Calculations on the gas-phase reaction Ge(iPrCp)2 → Ge(iPrCp) + iPrCp with PBE0-D3(BJ) yield a shortest Ge-C distance to the leaving group in the reactant geometry of 2.315 Å, a max. Ge-C bond length, leaving ligand in reactant of 2.757 Å, a total Wiberg-Mayer bond order to the leaving ligand of 1.05, a total Bader charge of the departing ligand in the reactant complex of -0.44 e and a vertical bond dissociation energy, electronic energy only of 309 kJ mol⁻¹.
With PBE0-D3(BJ), we obtain for the gas-phase reaction Ge(allyl)Me3 → GeMe3 + allyl a shortest Ge-C distance to the leaving group in the reactant geometry of 1.976 Å, a max. Ge-C bond length, leaving ligand in reactant of 3.777 Å, a total Wiberg-Mayer bond order to the leaving ligand of 0.88, a relaxed force constant of the bond that breaks of 230 N/m, a total Bader charge of the departing ligand in the reactant complex of -0.41 e and a vertical bond dissociation energy, electronic energy only of 334 kJ mol⁻¹.
With PBE0-D3(BJ), we obtain for the gas-phase reaction GeF4(C2H4) → GeF4 + C2H4 (remark: a ligand is only loosely held) a shortest Ge-C distance to the leaving group in the reactant geometry of 3.421 Å, a max. Ge-C bond length, leaving ligand in reactant of 3.427 Å, a total Wiberg-Mayer bond order to the leaving ligand of 0.00, a total Bader charge of the departing ligand in the reactant complex of 0.04 e and a vertical bond dissociation energy, electronic energy only of 17 kJ mol⁻¹.